Q: What does r2SCAN give for InWO4 [C2/c] (no spin)?
A: The formation energy is -2.05 eV per atom.

Q: What does r2SCAN give for MnCoAl2 [P4/mmm]?
A: The formation energy is -0.41 eV per atom.

Q: What does r²SCAN+rVV10 give for HfRuIr2Ga2 [P-3m1]?
A: The formation energy is -0.71 eV per atom.

Task: estimate the r2SCAN result for Rh3NiFe8 [No. 123].
Answer: formation energy -0.13 eV per atom

Task: estimate the HSE06 result for K3Zn7InSn6Sb10 [R3c].
Answer: formation energy -0.18 eV per atom

Task: estimate the r2SCAN result for Ti4NbN5 [C2/m].
Answer: formation energy -1.79 eV per atom

Task: estimate the r²SCAN+rVV10 result for Pd2Cu7Te12 [No. 162].
Answer: formation energy -0.08 eV per atom

Q: What does r2SCAN give for YFe3CoSb12 [R-3]?
A: The formation energy is -0.11 eV per atom.

Task: estimate the r²SCAN+rVV10 result for InBi3 [Pm-3m].
Answer: formation energy 0.14 eV per atom

Task: estimate the r2SCAN result for SnGaLaO5 [No. 55].
Answer: formation energy -2.54 eV per atom

Q: What does r²SCAN+rVV10 give for Ga2Al4Sb3As3 [I-42d]?
A: The formation energy is -0.37 eV per atom.

Task: estimate the r2SCAN result for FeW4B4 [No. 71].
Answer: formation energy -0.34 eV per atom

Task: estimate the HSE06+D3 result for RuSi (ruthenium monosilicide) [No. 216].
Answer: formation energy 0.16 eV per atom
When RuSi (phase not stated) is measured, the formation enthalpy is -84.098 kJ/mol.

Task: estimate the r2SCAN result for Ca3Cr2Si3O12 [Ia-3d].
Answer: formation energy -3.09 eV per atom
Experiment gives it a formation enthalpy of -6034.6 kJ/mol (uvarovite, 298 K).

Task: estimate the r2SCAN result for MoVLaSrO6 [No. 4].
Answer: formation energy -2.95 eV per atom

Q: What does PBE0 give for CaTa2O6 [P-3]?
A: The formation energy is -3.11 eV per atom.

Q: What does r²SCAN+U give for Be4ZnO5 [No. 82]?
A: The formation energy is -2.73 eV per atom.

Task: estimate the r2SCAN result for LiC5 [No. 12].
Answer: formation energy -0.01 eV per atom

Q: What does r²SCAN+rVV10 give for Hf2OS3 [No. 11]?
A: The formation energy is -2.27 eV per atom.

Q: What does r2SCAN give for ScHf2Ir2PtSnBiTe [Imm2]?
A: The formation energy is -0.95 eV per atom.

Q: What does HSE06+D3 give for HfSeS2 [No. 11]?
A: The formation energy is -1.29 eV per atom.

Q: What does HSE06 give for Nb4TiZr3O12N4 [No. 1]?
A: The formation energy is -2.62 eV per atom.

Task: estimate the r2SCAN result for Ni2ZnIn [Fm-3m].
Answer: formation energy -0.15 eV per atom

Q: What does r²SCAN+rVV10 give for Cd3Mg5Cu2I18 [No. 150]?
A: The formation energy is -0.86 eV per atom.